Formula  System  Method  Remark  Result
H interstitial near SiO₂ on both polar faces of Al₀.₂₅Ga₀.₇₅N  amorphous SiO₂ side of interface 2, 2.4 Å in, Al₀.₂₅Ga₀.₇₅N N face (000-1), bonds to 1 O when q = +1, to 1 Ga when q = -1  HSE06 hybrid DFT  one site in one model; its depth differs with its charge; this method missed its lab check  E(+1/-1) − E_V, with E_V of Al₀.₂₅Ga₀.₇₅N 3.24 eV; CTL (+1/-1) depth below the Al₀.₂₅Ga₀.₇₅N CBM 0.48 eV; (+1/-1) charge transition level above the VBM of amorphous SiO₂ 4.09 eV; depth of the (+1/-1) defect level below the conduction band edge of amorphous SiO₂ 3.38 eV
N(Si)2(Ga) dangling-bond defect near the interfaces of Si₃N₄ with the polar faces of Al₀.₂₅Ga₀.₇₅N  1.3 Å into the a-Si₃N₄ layer from interface 1 with the (0001) metal face of Al₀.₂₅Ga₀.₇₅N  r2SCAN meta-GGA  one site in one model; one charge is only metastable; the glass itself may hold the carrier; the carrier is trapped on other atoms nearby; involves a charge at which the stack's own anions bond to each other; the same calculation in HSE06 missed its lab check  E(+1/0) − E_V, with E_V of Al₀.₂₅Ga₀.₇₅N 0.50 eV